crystal & method & remark & exchange rate per path with a surface atom at 25 °C [s⁻¹] & exchange rate per path with a surface atom at 100 °C [s⁻¹] & exchange rate per path with a surface atom at 250 °C [s⁻¹] & exchange rate per path with a surface atom at 400 °C [s⁻¹] \\
\hline
isolated Ru adatom on a pseudomorphic Ni monolayer on Cu(100) & transition-state theory on PBEsol & not checked against measurements; the adatom is metastable, as it's lower once it enters or rearranges the surface; the added element's arrangement is assumed; the prefactor is assumed, and may be tenfold off & 46000 & 1.8e+06 & 1.2e+08 & 1.2e+09 \\
isolated Mo adatom on Mo(110) with 0.25 ML of Ag substituted into the surface layer & transition-state theory on r2SCAN+rVV10 & not checked against measurements; the added element's arrangement is assumed; the prefactor is assumed, and may be tenfold off & 8.3e-13 & 8.6e-08 & 0.045 & 67 \\
isolated W adatom on W(110) with 0.25 ML of Sn substituted into the surface layer & transition-state theory on PBEsol with r2SCAN+rVV10's prefactor & not checked against measurements; the added element's arrangement is assumed; the prefactor is assumed, and may be tenfold off & 8.3e-24 & 1.1e-16 & 1.4e-08 & 0.00045 \\
a single Ru adatom on Co(0001) with Ge in a quarter of its top layer & transition-state theory on RPBE & not checked against measurements; functionals disagree on its spin; the added element's arrangement is assumed; the prefactor is assumed, and may be tenfold off & 45 & 5600 & 1.4e+06 & 2.9e+07 \\
single Cu adatom on Ta(110) with Zn in a quarter of its top layer & transition-state theory on RPBE with r2SCAN+rVV10's prefactor & not checked against measurements; the added element's arrangement is assumed; the prefactor is assumed, and may be tenfold off & 1.3 & 400 & 270000 & 1e+07 \\
isolated Ir adatom on Ir(111) with 0.25 ML of Cu substituted into the surface layer & transition-state theory on RPBE with r2SCAN+rVV10's prefactor & not checked against measurements; the added element's arrangement is assumed; the prefactor is assumed, and may be tenfold off & 3e-08 & 0.00031 & 12 & 4100 \\
W monomer on Pt(111) & transition-state theory on RPBE with r2SCAN+rVV10's prefactor & the same calculation in r2SCAN+rVV10 missed its lab check on barriers; the prefactor is assumed, and may be tenfold off & 0.012 & 10 & 22000 & 1.6e+06 \\
isolated Rh adatom on Rh(111) with 0.25 ML of Ge substituted into the surface layer & transition-state theory on r2SCAN+rVV10 with PBEsol's prefactor & not checked against measurements; the slab's magnetism may be an artefact; the added element's arrangement is assumed; the prefactor is assumed, and may be tenfold off & 8.9e-06 & 0.030 & 320 & 54000 \\
one Cu atom adsorbed on two Al monolayers grown pseudomorphically on Ru(0001) & transition-state theory on RPBE with r2SCAN+rVV10's prefactor & not checked against measurements; the adatom is metastable, as it's lower once it enters or rearranges the surface; the added element's arrangement is assumed; the prefactor is assumed, and may be tenfold off; only a scale, as the barrier is under 3 kT & 2.7e+12 & 2.7e+12 & 2.7e+12 & 2.7e+12 \\